tetragonal ZnHg2Te3 (space group I-4m2, No. 119), (100) surface, 4.5 Å thick film
functional: DFT-HSE06
surface energy: 0.1 J/m2

triclinic NbTaFeS6 (space group P1, No. 1)
functional: HSE06+D3
shear modulus (Hill average): 24.21 GPa
Young's modulus (Hill average): 61.51 GPa
energy of mixing from FeTa2S6 and FeNb2S6 in the Cm structure: -0.214 meV/atom
Poisson's ratio (Hill average): 0.271

In4Al2P3As3 (space group P3m1), Pb substituting for Al (site 1 of 2), 1 in 8
functional: DFT-r2SCAN
remark: doubtful: the moment doesn't fit the electron count, so bands are partly filled on this k-mesh
net spin moment of the cell: 0.679 μB
largest spin moment on one atom: 0.079 μB

tetragonal InCuMg2S4 (space group I-42m, No. 121)
functional: DFT-HSE06
lattice constant a: 5.626 Å
lattice constant c: 11.19 Å
density: 3.330 g/cm³
mean distance to the nearest neighbour: 2.399 Å
shortest distance between two atoms: 2.366 Å

NaCu3ZrSe2S2 (space group Cmm2)
functional: GW (G0W0@r2SCAN)
calculated band gap: 2.1 eV

trigonal SnWS4 (space group P-3m1, No. 164), P at the S position (P_{S}) (site 3 of 4), site fraction 1/24
functional: HSE06+D3(BJ)
calculated gap between filled and empty levels: 0.000 eV

monoclinic MoZrO5 (space group C2/c, No. 15), N at the O position (N_{O}) (site 2 of 3), x_N = 5%
functional: TASK
net spin moment of the cell: 1 μB
largest spin moment on one atom: 0.670 μB

monoclinic Y2Mg3Si3N8 (space group Pm, No. 6), Sn at the Si position (Sn_{Si}) (site 2 of 2), site fraction 1/6
functional: r2SCAN+rVV10
remark: doubtful: it includes the strain energy of another functional's geometry
substitution energy: 3.7 eV

orthorhombic Co2Y5Si (space group Fmmm, No. 69), Cu at the Co position (Cu_{Co}) (site 1 of 2), site fraction 1/8
functional: DFT-r2SCAN
lattice constant a: 10.44 Å
lattice constant b: 10.63 Å
lattice constant c: 13.32 Å
mean distance from the doped site to its nearest neighbour: 2.615 Å
change in volume per atom: 0.104 %

orthorhombic Ni4Co8WTaTi2 (space group Fmm2, No. 42)
functional: DFT-PBEsol
density of states within about 0.4 eV of the Fermi level: 0.897 states/eV per atom
spin polarisation near the Fermi level: -24.87 %
largest spin moment on one atom: 0.598 μB
energy of mixing from TiTaCo4Ni2 and TiWCo4Ni2 in the Pmm2 structure: -0.426 meV/atom

monoclinic Zr2La2GeO9 (space group C2/m, No. 12), neutral antisite Zr on the La sublattice (Zr_{La}) (14-fold site), simulation box of 28 atoms
functional: DFT-PBEsol
calculated widest gap near the Fermi level: 3.286 eV
calculated gap between filled and empty levels: 0.000 eV

orthorhombic VCl2I (space group Amm2, No. 38), neutral antisite I on the Cl sublattice (I_{Cl}) (site 2 of 3), 32-site supercell, all Δμ = 0 relative to the elemental phases
functional: DFT-r2SCAN
remark: doubtful: it includes the strain energy of another functional's geometry
defect formation energy: 1.2 eV

tetragonal GaIn2N3 (space group P-4m2, No. 115)
functional: DFT-r2SCAN
lattice constant a: 3.403 Å
lattice constant c: 14.60 Å

TaSi3C4 (space group Amm2), Sc substituting for Ta, 1 in 4
functional: DFT-HSE06
remark: doubtful: it includes the strain energy of another functional's geometry
substitution energy: -1.5 eV

monoclinic IrYO4 (space group P2_1/c, No. 14), (001) surface, 10.8 Å thick film
functional: DFT-HSE06
remark: doubtful: it includes the strain energy of another functional's geometry
surface energy: 1.2 J/m2

TeSe2 (space group C2), sheet, 2 layers
functional: HSE06+D3
cleavage energy: 0.2 J/m2

CdZn4Te5 (space group I-4), neutral Te interstitial, 30-atom cell, from the pure elements
functional: r2SCAN+SOC
remark: doubtful: it includes the strain energy of another functional's geometry
defect formation energy: 2.5 eV

orthorhombic ScGe2 (space group Cmcm, No. 63), As at the Ge position (As_{Ge}) (next to 2 Ge and 6 Sc), site fraction 1/36
functional: DFT (LDA)
remark: doubtful
density of states within about 0.4 eV of the Fermi level: 0.394 states/eV per atom

rhombohedral VTaHfC2 (space group R3m, No. 160)
functional: DFT-r2SCAN
lattice constant a: 3.130 Å
lattice constant c: 22.08 Å

Hf2TiIrO8, (010) film, about 10 Å thick ({110} on the underlying tetragonal axes)
functional: DFT-r2SCAN
net moment: 0.1 μB/atom

orthorhombic GaSF (space group Pnnm, No. 58), atomically thin sheet, 3-layer
functional: r2SCAN+D3(BJ)
electron affinity: 4.8 eV

trigonal Ga5InAsSb5 (space group P3m1, No. 156), neutral antisite Sb on the Ga sublattice (Sb_{Ga}) (site 5 of 5), simulation box of 36 atoms
functional: DFT-PBEsol
remark: doubtful
net spin moment of the cell: 0.444 μB
largest spin moment on one atom: 0.042 μB

rhombohedral NiPtO2 (space group R-3m, No. 166), (11-20) surface, 7.1 Å thick film
functional: DFT-HSE06
remark: not the ground state; doubtful: it includes the strain energy of another functional's geometry
surface energy: 1.0 J/m2

tetragonal CuNaC2 (space group P4/mmm, No. 123), (110) surface, 10.5 Å thick film
functional: DFT-r2SCAN
electron affinity: 3.8 eV

hexagonal AlCu5 (space group P-62m, No. 189), (10-10) surface, 11.5 Å thick film
functional: r2SCAN+D4
surface energy: 2.1 J/m2

triclinic Cu2HPS4 (space group P1, No. 1)
functional: DFT-r2SCAN
elastic Debye temperature: 372.6 K

trigonal SiBi4Te7 (space group P-3m1, No. 164), Pb at the Bi position (Pb_{Bi}) (site 1 of 2), site fraction 1/16
functional: DFT-HSE06
calculated widest gap near the Fermi level: 0.779 eV
calculated gap between filled and empty levels: 0.000 eV

rhombohedral Ga4CoRu2Sc (space group R-3m, No. 166), Ir at the Co position (Ir_{Co}), site fraction 1/4
functional: MGGAC
density of states within about 0.4 eV of the Fermi level: 0.361 states/eV per atom

triclinic AgC2N2H4S (space group P-1, No. 2)
functional: DFT-PBEsol
lattice constant a: 6.004 Å
lattice constant b: 6.282 Å
lattice constant c: 7.069 Å

orthorhombic Al10Cu2Mo3W (space group Cmmm, No. 65)
functional: optB88-vdW
density of states within about 0.4 eV of the Fermi level: 0.192 states/eV per atom

orthorhombic Al4Ga3CuBa2 (space group C222, No. 21), Pb at the Ga position (Pb_{Ga}) (5-fold site), site fraction 1/9
functional: SOGGA
density of states within about 0.4 eV of the Fermi level: 0.365 states/eV per atom

orthorhombic SnIn2Au4Sb (space group Pmm2, No. 25)
functional: DFT-PBEsol
remark: doubtful: the cell and its end members may not have kept one structure
energy of mixing from Au4In3Sb and Au4Sn3Sb in the Pmm2 structure: 2.821 meV/atom